DFT results

We ran r²SCAN with spin–orbit coupling + Boltzmann transport with a constant mean free path on NbPSe (space group Immm) (r2SCAN structure, axes a < b < c) (remark: the same calculation in r2SCAN missed its lab check; so anisotropic that a polycrystal's value can lie far from the mean) and found that its apparent carrier density 1/(e·abs(⟨RH⟩)) at 295 K is 1.48 ×10²² cm⁻³ and its Hall mobility per nm of mean free path at 295 K is 1.74 cm2/V·s.
When 1T-Nb2CS2 (at the r2SCAN equilibrium geometry) is calculated with LAK + Boltzmann transport with a constant mean free path (remark: the same calculation in r2SCAN missed its lab check; without dispersion, so weakly bound layers or chains may lie too far apart; so anisotropic that a polycrystal's value can lie far from the mean; numerically unsure, as it hardly conducts in one direction), the apparent carrier density 1/(e·abs(⟨RH⟩)) at 295 K is 1.29 ×10²² cm⁻³.
We ran LAK + Boltzmann transport with a constant mean free path on C11b PdZr2 (at the r2SCAN equilibrium geometry) (remark: the same calculation in r2SCAN missed its lab check) and found that its apparent carrier density 1/(e·abs(⟨RH⟩)) at 295 K is 4.41 ×10²² cm⁻³ and its Hall mobility per nm of mean free path at 295 K is 1.09 cm2/V·s.
We ran HSE06 + Boltzmann transport with a constant mean free path on B20 CoSi (at the r2SCAN equilibrium geometry) (remark: the same calculation in r2SCAN missed its lab check; its Fermi surface is small, so slight doping could change this greatly; may not be converged) and found that its apparent carrier density 1/(e·abs(⟨RH⟩)) at 295 K is 0.0328 ×10²² cm⁻³ and its Hall mobility per nm of mean free path at 295 K is 5.90 cm2/V·s.
When LaB2C2 (space group No. 127) (at the r2SCAN equilibrium geometry) is calculated with PBEsol + Boltzmann transport with a constant mean free path (remark: the same calculation in r2SCAN missed its lab check), the apparent carrier density 1/(e·abs(⟨RH⟩)) at 295 K is 2.13 ×10²² cm⁻³ and the Hall mobility per nm of mean free path at 295 K is 1.74 cm2/V·s.
When SrNiSn3 (space group I4mm) (r2SCAN structure) is calculated with r²SCAN + Boltzmann transport with a constant mean free path (remark: this method missed its lab check; the bands' parts of the mean Hall coefficient nearly cancel, so unequal scattering could change even its sign), the apparent carrier density 1/(e·abs(⟨RH⟩)) at 295 K is 6.81 ×10²² cm⁻³ and the Hall mobility per nm of mean free path at 295 K is 0.466 cm2/V·s.
When HfRuGe (space group P-62m) (r2SCAN structure) is calculated with HSE06 + Boltzmann transport with a constant mean free path (remark: the same calculation in r2SCAN missed its lab check; so anisotropic that a polycrystal's value can lie far from the mean), the apparent carrier density 1/(e·abs(⟨RH⟩)) at 295 K is 0.747 ×10²² cm⁻³.
When SnZn5La2 (space group No. 63) (r2SCAN-relaxed structure, a < c < b) is calculated with LAK + Boltzmann transport with a constant mean free path (remark: the same calculation in r2SCAN missed its lab check; the mean Hall coefficient's sign depends on the scattering that is assumed; so anisotropic that a polycrystal's value can lie far from the mean), the apparent carrier density 1/(e·abs(⟨RH⟩)) at 295 K is 16.7 ×10²² cm⁻³ and the Hall mobility per nm of mean free path at 295 K is 0.135 cm2/V·s.
When AlScGe (space group No. 63) (r2SCAN-relaxed structure, a < c < b) is calculated with r²SCAN + Boltzmann transport with a constant mean free path (remark: this method missed its lab check), the apparent carrier density 1/(e·abs(⟨RH⟩)) at 295 K is 1.74 ×10²² cm⁻³ and the Hall mobility per nm of mean free path at 295 K is 1.84 cm2/V·s.
When Tl2Pt (space group No. 140) (at the r2SCAN equilibrium geometry) is calculated with LAK + Boltzmann transport with a constant mean free path (remark: the same calculation in r2SCAN missed its lab check), the apparent carrier density 1/(e·abs(⟨RH⟩)) at 295 K is 1.29 ×10²² cm⁻³ and the Hall mobility per nm of mean free path at 295 K is 2.89 cm2/V·s.
When L12 Pb3Na (at the r2SCAN equilibrium geometry) is calculated with PBEsol + Boltzmann transport with a constant mean free path (remark: the same calculation in r2SCAN missed its lab check), the apparent carrier density 1/(e·abs(⟨RH⟩)) at 295 K is 7.46 ×10²² cm⁻³ and the Hall mobility per nm of mean free path at 295 K is 0.821 cm2/V·s.
We ran PBEsol + Boltzmann transport with a constant mean free path on polarite (BiPd) (after r2SCAN structural relaxation, unit cell with b < a < c) (remark: the same calculation in r2SCAN missed its lab check) and found that its apparent carrier density 1/(e·abs(⟨RH⟩)) at 295 K is 6.82 ×10²² cm⁻³ and its Hall mobility per nm of mean free path at 295 K is 0.616 cm2/V·s.